Simulation summary

Task: estimate the CCSD(T)//ωB97X-D3(BJ) result for the gas-phase dissociative electron attachment e⁻ + Ge(allyl)2 → Ge(allyl)⁻ + allyl (remark: not checked against measurements).
Answer: thermochemical threshold energy at 0 K 1.32 eV

Task: estimate the PBE0-D3(BJ)//ωB97X-D3(BJ) result for the gas-phase dissociative ionization e⁻ + BCl2(hfac) → BCl(hfac)⁺ + Cl + 2 e⁻ (hfac: hexafluoroacetylacetonato) (remark: not checked against measurements).
Answer: thermochemical threshold energy at 0 K 10.50 eV

Task: estimate the B2GP-PLYP-D3(BJ)//ωB97X-D3(BJ) result for the gas-phase dissociative ionization e⁻ + Y(NEtMe)2(OH) → Y(NEtMe)2⁺ (rearranged) + OH + 2 e⁻ (remark: not checked against measurements).
Answer: thermochemical threshold energy at 0 K 10.21 eV

Task: estimate the CCSD(T)//ωB97X-D3(BJ) result for the gas-phase dissociative ionization e⁻ + FeCpH(CO) → FeCp(CO) + H⁺ + 2 e⁻ (remark: not checked against measurements; some of this molecule's thresholds have a large triples correction).
Answer: thermochemical threshold energy at 0 K 15.97 eV

Q: What does r2SCAN-D4//ωB97X-D3(BJ) give for the gas-phase dissociative electron attachment e⁻ + Sn(dmae)2 → Sn(dmae) + dmae⁻ (dmae: 2-dimethylaminoethoxo) (remark: not checked against measurements)?
A: The thermochemical threshold energy at 0 K is 2.17 eV.

Q: What does CCSD(T)//ωB97X-D3(BJ) give for the gas-phase dissociative electron attachment e⁻ + TaCl3(NMe2) → TaCl2(NMe2)⁻ + Cl (remark: not checked against measurements; a ground state's spin is unsure)?
A: The thermochemical threshold energy at 0 K is 3.57 eV.

Q: What does B2GP-PLYP-D3(BJ)//ωB97X-D3(BJ) give for the gas-phase ion-pair formation e⁻ + AsH(NEtMe)2 → AsH(NEtMe)⁻ + NEtMe⁺ (rearranged) + e⁻ (remark: not checked against measurements)?
A: The thermochemical threshold energy at 0 K is 6.59 eV.

Q: What does CCSD(T)//ωB97X-D3(BJ) give for the gas-phase dissociative electron attachment e⁻ + Mo(allyl)(CO)2 → Mo(allyl)(CO)⁻ + CO (remark: not checked against measurements; some of this molecule's thresholds have a large triples correction; a ground state's spin is unsure)?
A: The thermochemical threshold energy at 0 K is 0.68 eV.

Task: estimate the CCSD(T)//ωB97X-D3(BJ) result for the gas-phase dissociative electron attachment e⁻ + AlMe2(NHtBu) → AlMe2 + NHtBu⁻ (remark: not checked against measurements).
Answer: thermochemical threshold energy at 0 K 3.63 eV

Task: estimate the PBE0-D3(BJ)//ωB97X-D3(BJ) result for the gas-phase dissociative ionization e⁻ + W(CO)4(NMe3) → W(CO)4 + NMe3⁺ + 2 e⁻ (remark: not checked against measurements).
Answer: thermochemical threshold energy at 0 K 9.29 eV

Task: estimate the B2GP-PLYP-D3(BJ)//ωB97X-D3(BJ) result for the gas-phase dissociative ionization e⁻ + Nb(iPr)Cl4 → NbCl4⁺ + iPr + 2 e⁻ (remark: not checked against measurements).
Answer: thermochemical threshold energy at 0 K 9.19 eV

Task: estimate the PBE0-D3(BJ)//ωB97X-D3(BJ) result for the electron-impact appearance of Cl⁺ from gaseous LaCl3(py), with neutral LaCl2(py) and 2 e⁻ as co-products (py: pyridine) (remark: not checked against measurements).
Answer: thermochemical threshold energy at 0 K 17.98 eV

Task: estimate the ωB97M-V//ωB97X-D3(BJ) result for the gas-phase dissociative electron attachment e⁻ + TeMe(NiPr2) → TeMe⁻ + NiPr2 (remark: not checked against measurements).
Answer: thermochemical threshold energy at 0 K 0.04 eV

Q: What does PBE0-D3(BJ)//ωB97X-D3(BJ) give for the gas-phase dissociative ionization Co(CO)2(NO)(thf) + e⁻ → Co(CO)2(NO) + C4H8O⁺ + 2 e⁻ (thf: tetrahydrofuran) (remark: not checked against measurements)?
A: The thermochemical threshold energy at 0 K is 9.79 eV.

Q: What does B2GP-PLYP-D3(BJ)//ωB97X-D3(BJ) give for the gas-phase ion-pair formation e⁻ + Hf(NMe2)3(O2CH) → Hf(NMe2)2(O2CH)⁺ + NMe2⁻ + e⁻ (remark: not checked against measurements)?
A: The thermochemical threshold energy at 0 K is 8.85 eV.

Task: estimate the B2GP-PLYP-D3(BJ)//ωB97X-D3(BJ) result for the gas-phase dissociative ionization e⁻ + CrO2(OEt)2 → CrO(OEt)2⁺ + O + 2 e⁻ (remark: not checked against measurements; the double hybrid and the other functionals disagree; spin-contaminated).
Answer: thermochemical threshold energy at 0 K 14.60 eV

Task: estimate the CCSD(T)//ωB97X-D3(BJ) result for the gas-phase dissociative electron attachment e⁻ + MoO2(NEtMe) → MoO(NEtMe) + O⁻ (remark: not checked against measurements; some of this molecule's thresholds have a large triples correction).
Answer: thermochemical threshold energy at 0 K 5.36 eV

Q: What does r2SCAN-D4//ωB97X-D3(BJ) give for the gas-phase dissociative ionization e⁻ + Hf(SiCl3)(NMe2)3 → Hf(NMe2)3⁺ + SiCl3 + 2 e⁻ (remark: not checked against measurements)?
A: The thermochemical threshold energy at 0 K is 8.58 eV.

Q: What does r2SCAN-D4//ωB97X-D3(BJ) give for the gas-phase dissociative ionization e⁻ + HfF2(NMe2) → HfF2 + NMe2⁺ (rearranged) + 2 e⁻ (remark: not checked against measurements; the spin-orbit correction may lower a closed shell slightly too much)?
A: The thermochemical threshold energy at 0 K is 10.03 eV.

Q: What does ωB97M-V//ωB97X-D3(BJ) give for the gas-phase ion-pair formation e⁻ + BCpMe2 → BMe2⁺ + Cp⁻ + e⁻ (remark: not checked against measurements)?
A: The thermochemical threshold energy at 0 K is 7.77 eV.

Q: What does B2GP-PLYP-D3(BJ)//ωB97X-D3(BJ) give for electron-impact cracking of ScCl2(NiPr2) gas to ScCl2⁺ + NiPr2 + 2e⁻ (remark: not checked against measurements)?
A: The thermochemical threshold energy at 0 K is 11.29 eV.

Q: What does B2GP-PLYP-D3(BJ)//ωB97X-D3(BJ) give for the gas-phase ion-pair formation e⁻ + VH(vinyl)3 → VH(vinyl)2⁺ (rearranged) + C2H3⁻ + e⁻ (remark: not checked against measurements)?
A: The thermochemical threshold energy at 0 K is 7.48 eV.

Task: estimate the PBE0-D3(BJ)//ωB97X-D3(BJ) result for the gas-phase dissociative electron attachment e⁻ + PMe2(OiPr) → PMe(OiPr)⁻ + CH3 (remark: not checked against measurements).
Answer: thermochemical threshold energy at 0 K 2.53 eV

Task: estimate the r2SCAN-D4//ωB97X-D3(BJ) result for the gas-phase dissociative electron attachment e⁻ + Pt(MeCp)Me2(NH2) → Pt(MeCp)Me(NH2) + CH3⁻ (remark: not checked against measurements).
Answer: thermochemical threshold energy at 0 K 1.87 eV

Task: estimate the CCSD(T)//ωB97X-D3(BJ) result for the gas-phase dissociative electron attachment e⁻ + TeMe(NiPr2) → TeMe + NiPr2⁻ (remark: not checked against measurements).
Answer: thermochemical threshold energy at 0 K 0.90 eV

Q: What does CCSD(T)//ωB97X-D3(BJ) give for the fragmentation of an isolated Pt(CO)3 molecule into Pt(CO)2⁻ and CO upon electron attachment (remark: not checked against measurements)?
A: The thermochemical threshold energy at 0 K is -0.06 eV.

Task: estimate the r2SCAN-D4//ωB97X-D3(BJ) result for the gas-phase dissociative electron attachment e⁻ + GeMe3(NiPr2) → GeMe3 + NiPr2⁻ (remark: not checked against measurements).
Answer: thermochemical threshold energy at 0 K 2.13 eV

Q: What does ωB97M-V//ωB97X-D3(BJ) give for the gas-phase ion-pair formation e⁻ + PtCl2(cod) → PtCl2⁻ + cod⁺ + e⁻ (cod: 1,5-cyclooctadiene) (remark: not checked against measurements)?
A: The thermochemical threshold energy at 0 K is 8.25 eV.

Q: What does PBE0-D3(BJ)//ωB97X-D3(BJ) give for the gas-phase dissociative ionization e⁻ + In(OH)(Me-amd)2 → In(OH)(Me-amd) + Me-amd⁺ (rearranged) + 2 e⁻ (Me-amd: N,N'-dimethylacetamidinato) (remark: not checked against measurements)?
A: The thermochemical threshold energy at 0 K is 11.33 eV.

Task: estimate the PBE0-D3(BJ)//ωB97X-D3(BJ) result for the gas-phase dissociative electron attachment e⁻ + LaH(OEt)2 → La(OEt)2 + H⁻ (remark: not checked against measurements).
Answer: thermochemical threshold energy at 0 K 2.06 eV

Q: What does PBE0-D3(BJ)//ωB97X-D3(BJ) give for the gas-phase ion-pair formation e⁻ + PMe2(SiMe3) → PMe2⁻ + SiMe3⁺ + e⁻ (remark: not checked against measurements)?
A: The thermochemical threshold energy at 0 K is 8.72 eV.

Task: estimate the ωB97M-V//ωB97X-D3(BJ) result for the gas-phase dissociative electron attachment e⁻ + AsMe2(tBu) → AsMe2 + tBu⁻ (remark: not checked against measurements).
Answer: thermochemical threshold energy at 0 K 2.57 eV